individual Ta adatom on Cu(111) at +3% (tensile) in-plane biaxial strain
functional: transition-state theory on r2SCAN+rVV10
remark: not checked against measurements; only a scale, as the barrier is under 3 kT
surface-diffusion hop rate per path, lowest-barrier direction, 25 °C: 3.1e+11 s⁻¹
surface-diffusion hop rate per path, lowest-barrier direction, 100 °C: 4.6e+11 s⁻¹
surface-diffusion hop rate per path, lowest-barrier direction, 250 °C: 7.3e+11 s⁻¹
surface-diffusion hop rate per path, lowest-barrier direction, 400 °C: 9.3e+11 s⁻¹

Cl/Rh(100) (single adatom)
functional: transition-state theory on PBEsol with r2SCAN+rVV10's prefactor
remark: the same calculation in r2SCAN+rVV10 missed its lab check on barriers
surface-diffusion hop rate per path, lowest-barrier direction, 25 °C: 5.1e+07 s⁻¹
surface-diffusion hop rate per path, lowest-barrier direction, 100 °C: 4.3e+08 s⁻¹
surface-diffusion hop rate per path, lowest-barrier direction, 250 °C: 4.8e+09 s⁻¹
surface-diffusion hop rate per path, lowest-barrier direction, 400 °C: 1.8e+10 s⁻¹

isolated Mo adatom on Al(111) with 25% Pd in the top layer
functional: transition-state theory on PBEsol with r2SCAN+rVV10's prefactor
remark: not checked against measurements; the adatom is partly embedded, or the surface buckles under it; functionals disagree on its spin; the added element's arrangement is assumed
surface-diffusion hop rate per path, lowest-barrier direction, 25 °C: 8.8e-12 s⁻¹
surface-diffusion hop rate per path, lowest-barrier direction, 100 °C: 5.3e-07 s⁻¹
surface-diffusion hop rate per path, lowest-barrier direction, 250 °C: 0.15 s⁻¹
surface-diffusion hop rate per path, lowest-barrier direction, 400 °C: 160 s⁻¹

Hf/Mo(211) (single adatom)
functional: transition-state theory on r2SCAN+rVV10
remark: this method missed its lab check on barriers; the slab's magnetism may be an artefact
surface-diffusion hop rate per path, lowest-barrier direction, 25 °C: 93000 s⁻¹
surface-diffusion hop rate per path, lowest-barrier direction, 100 °C: 2.7e+06 s⁻¹
surface-diffusion hop rate per path, lowest-barrier direction, 250 °C: 1.3e+08 s⁻¹
surface-diffusion hop rate per path, lowest-barrier direction, 400 °C: 1.1e+09 s⁻¹

isolated Si adatom on H-covered Ru(0001) (1 ML H, fcc sites)
functional: transition-state theory on RPBE with r2SCAN+rVV10's prefactor
remark: the same calculation in r2SCAN+rVV10 missed its lab check on barriers
surface-diffusion hop rate per path, lowest-barrier direction, 25 °C: 11 s⁻¹
surface-diffusion hop rate per path, lowest-barrier direction, 100 °C: 2700 s⁻¹
surface-diffusion hop rate per path, lowest-barrier direction, 250 °C: 1.4e+06 s⁻¹
surface-diffusion hop rate per path, lowest-barrier direction, 400 °C: 4.7e+07 s⁻¹

a single Au adatom on Ir(100)
functional: transition-state theory on RPBE with r2SCAN+rVV10's prefactor
remark: the same calculation in r2SCAN+rVV10 missed its lab check on barriers
surface-diffusion hop rate per path, lowest-barrier direction, 25 °C: 37000 s⁻¹
surface-diffusion hop rate per path, lowest-barrier direction, 100 °C: 1.3e+06 s⁻¹
surface-diffusion hop rate per path, lowest-barrier direction, 250 °C: 7.6e+07 s⁻¹
surface-diffusion hop rate per path, lowest-barrier direction, 400 °C: 7.2e+08 s⁻¹

a single Mn adatom on W(110) under 1.5% of biaxial compression
functional: transition-state theory on r2SCAN+rVV10
remark: not checked against measurements
surface-diffusion hop rate per path, lowest-barrier direction, 25 °C: 4.5e+06 s⁻¹
surface-diffusion hop rate per path, lowest-barrier direction, 100 °C: 6.4e+07 s⁻¹
surface-diffusion hop rate per path, lowest-barrier direction, 250 °C: 1.3e+09 s⁻¹
surface-diffusion hop rate per path, lowest-barrier direction, 400 °C: 7.1e+09 s⁻¹

Hf/Ag(100) (single adatom)
functional: transition-state theory on PBEsol with r2SCAN+rVV10's prefactor
remark: the same calculation in r2SCAN+rVV10 missed its lab check on barriers
surface-diffusion hop rate per path, lowest-barrier direction, 25 °C: 0.16 s⁻¹
surface-diffusion hop rate per path, lowest-barrier direction, 100 °C: 69 s⁻¹
surface-diffusion hop rate per path, lowest-barrier direction, 250 °C: 69000 s⁻¹
surface-diffusion hop rate per path, lowest-barrier direction, 400 °C: 3.2e+06 s⁻¹

a single Ga adatom on bare TiN(100)
functional: transition-state theory on rev-vdW-DF2 with r2SCAN+rVV10's prefactor
remark: the same calculation in r2SCAN+rVV10 missed its lab check on barriers; the program warned about an electronic state
surface-diffusion hop rate per path, lowest-barrier direction, 25 °C: 1.6e+07 s⁻¹
surface-diffusion hop rate per path, lowest-barrier direction, 100 °C: 1.6e+08 s⁻¹
surface-diffusion hop rate per path, lowest-barrier direction, 250 °C: 2.4e+09 s⁻¹
surface-diffusion hop rate per path, lowest-barrier direction, 400 °C: 1e+10 s⁻¹

F/Pt(100) (single adatom)
functional: transition-state theory on RPBE with r2SCAN+rVV10's prefactor
remark: the same calculation in r2SCAN+rVV10 missed its lab check on barriers; only a scale, as the barrier is under 3 kT
surface-diffusion hop rate per path, lowest-barrier direction, 100 °C: 5.1e+11 s⁻¹
surface-diffusion hop rate per path, lowest-barrier direction, 250 °C: 1.2e+12 s⁻¹
surface-diffusion hop rate per path, lowest-barrier direction, 400 °C: 2e+12 s⁻¹

single antimony adatom on a bare RuAl(110) surface
functional: transition-state theory on RPBE with rev-vdW-DF2's prefactor
remark: the same calculation in r2SCAN+rVV10 missed its lab check on barriers
surface-diffusion hop rate per path, lowest-barrier direction, 25 °C: 33 s⁻¹
surface-diffusion hop rate per path, lowest-barrier direction, 100 °C: 4900 s⁻¹
surface-diffusion hop rate per path, lowest-barrier direction, 250 °C: 1.5e+06 s⁻¹
surface-diffusion hop rate per path, lowest-barrier direction, 400 °C: 3.5e+07 s⁻¹

individual Ni adatom on Au(111) at +3% (tensile) in-plane biaxial strain
functional: transition-state theory on r2SCAN+rVV10
remark: not checked against measurements; functionals disagree on its spin; only a scale, as the barrier is under 3 kT
surface-diffusion hop rate per path, lowest-barrier direction, 250 °C: 3.2e+11 s⁻¹
surface-diffusion hop rate per path, lowest-barrier direction, 400 °C: 5.6e+11 s⁻¹

a single Co adatom on Mg(0001)
functional: transition-state theory on PBEsol with r2SCAN+rVV10's prefactor
remark: the same calculation in r2SCAN+rVV10 missed its lab check on barriers; only a scale, as the barrier is under 3 kT
surface-diffusion hop rate per path, lowest-barrier direction, 25 °C: 9.8e+11 s⁻¹
surface-diffusion hop rate per path, lowest-barrier direction, 100 °C: 1.2e+12 s⁻¹
surface-diffusion hop rate per path, lowest-barrier direction, 250 °C: 1.4e+12 s⁻¹
surface-diffusion hop rate per path, lowest-barrier direction, 400 °C: 1.6e+12 s⁻¹